Calculated properties

SrRuO₃ (SRO) in No. 63, nitrogen-for-oxygen substitution (N_O) (5-fold site), 5.56% N / PBE / density of electronic states g(E) within roughly 0.4 eV on either side of the Fermi level: 0.623 states/eV per atom